## hafnium(IV) oxide (Pca2₁), complex of Hf-site Ta and a H interstitial defect, charge -3, spin 1/2, about C1 symmetry, nucleus: O with 3 Hf at 2.04 to 2.61 Å and 1 Ta at 2.11 Å, 2.11 Å from the atom with the most spin
r²SCAN on HSE06 geometries results
remark: the electron may be partly the host's own
integrated spin magnetization in the atom's Voronoi volume: 0.041 electrons